Calculated properties

When a surface Mo atom (bonded to 10 Mo, and to O of the adsorbate; level with the adsorbate-free surface's top heavy atom; one of 3 alike) beside intact adsorbed tBuCOOH on clean Mo(110) (coverage 0.89 × 10¹⁴ cm⁻²) is calculated with PBEsol ΔSCF on r2SCAN+rVV10 geometries (remark: its lab check passed, but had no case like this), the core-level Mo 3d5/2 binding energy (from the Fermi level, calibrated to one measured line) is 227.84 eV and the core-level Mo 3d5/2 binding-energy shift (relative to the substrate's own line) is -0.05 eV. We ran RPBE ΔSCF on r2SCAN+rVV10 geometries on a Mo atom (in F5Mo; bonded to 5 F, and to Ir of the surface) of the adsorbed product of the step MoF6 → MoF5* + F* on clean Ir(111) (coverage 0.98 × 10¹⁴ cm⁻²) (remark: its lab check passed, but had no case like this; its calibration, in a metal, may not carry over; the product may have lower forms; less sure for a transition metal in a compound) and found that its core-level Mo 3d5/2 binding energy (from the Fermi level, calibrated to one measured line) is 230.37 eV. We ran HSE06 ΔSCF on r2SCAN+rVV10 geometries on a Mo atom (in ClMoO2; bonded to 2 O and Cl, and to O and F of the surface) of reacted MoO2Cl2 (split into ClMoO2 (on F, O and Zn) and Cl (on Zn)) on fluorinated wurtzite ZnO(10-10), with 11.9 F per nm² (coverage 0.75 × 10¹⁴ cm⁻²) (remark: its lab check passed, but had no case like this; the surface is metastable, as it has a lower form; its calibration, in a metal, may not carry over; other products may be lower; less sure, as electrons probably drifted into a level that the hole pulls down; functionals disagree widely; less sure for a transition metal in a compound) and found that its core-level Mo 3d5/2 binding energy (from the vacuum level of the adsorbate-free surface, calibrated to one measured line) is 240.26 eV. When a Mo atom (in ClMoO; bonded to O and Cl, and to 2 Ru of the surface) of reacted MoOCl4 (split into ClMoO (on Ru) and 3 × Cl (on Ru)) on clean Ru(0001) (coverage 0.99 × 10¹⁴ cm⁻²) is calculated with r2SCAN ΔSCF on r2SCAN+rVV10 geometries (remark: its lab check passed, but had no case like this; its calibration, in a metal, may not carry over; other products may be lower; less sure for a transition metal in a compound), the core-level Mo 3d5/2 binding energy (from the Fermi level, calibrated to one measured line) is 228.63 eV. When a Mo atom (bonded to O and 4 Cl, and to Si and Ni of the surface) of intact adsorbed MoOCl4 on bare NiSi (010) substrate (Pnma axes, b < a, c) (coverage 0.89 × 10¹⁴ cm⁻²) is calculated with r2SCAN ΔSCF on r2SCAN+rVV10 geometries (remark: its lab check passed, but had no case like this; the thin slab distorts; the surface is metastable, as it has a lower form; its calibration, in a metal, may not carry over; at best metastable, as a reacted form is lower; less sure for a transition metal in a compound), the core-level Mo 3d5/2 binding energy (from the Fermi level, calibrated to one measured line) is 228.90 eV. We ran RPBE ΔSCF on r2SCAN+rVV10 geometries on a Mo atom (in ClMoO2; bonded to 2 O and Cl, and to 2 Pt of the surface) of the adsorbed product of the step MoO2Cl2 → MoO2Cl* + Cl* on clean Pt(111) (coverage 0.94 × 10¹⁴ cm⁻²) (remark: its lab check passed, but had no case like this; the program warned about the relaxation's electronic state; its calibration, in a metal, may not carry over; the product may have lower forms; less sure for a transition metal in a compound) and found that its core-level Mo 3d5/2 binding energy (from the Fermi level, calibrated to one measured line) is 229.69 eV. We ran r2SCAN ΔSCF on r2SCAN+rVV10 geometries on a Mo atom (in ClMoO2; bonded to 2 O and Cl, and to O of the surface) of reacted MoO2Cl2 (split into ClMoO2 (on Ga and O) and Cl (on Zn)) on bare amorphous InGaZnO4 (coverage 0.86 per nm²) (remark: its lab check passed, but had no case like this; one small patch, and a learned potential made the glass; its calibration, in a metal, may not carry over; other products may be lower; less sure, as electrons probably drifted into a level that the hole pulls down; functionals disagree widely; less sure for a transition metal in a compound) and found that its core-level Mo 3d5/2 binding energy (from the vacuum level of the adsorbate-free surface, calibrated to one measured line) is 238.74 eV. When a Mo atom (bonded to 6 F) of gaseous molybdenum hexafluoride (MoF6) (single molecule in vacuum) is calculated with RPBE ΔSCF on r2SCAN+rVV10 geometries (remark: its lab check passed, but lacked some of these elements; its calibration, in a metal, may not carry over; functionals disagree widely; less sure for a transition metal in a compound), the core-level Mo 3d5/2 binding energy (from the vacuum level, calibrated to one measured line) is 242.92 eV.